Calculated properties

Mg2IrSi2 in P4/mbm | r2SCAN | field gradient Vzz (Mg) -0.43 ×10²¹ V/m² | field gradient's asymmetry (Mg) 0.45 | quadrupole coupling size (Mg) 2.08 MHz | highest NQR line (Mg) 0.601 MHz | field gradient Vzz (Si) 3.64 ×10²¹ V/m² | field gradient's asymmetry (Si) 0.71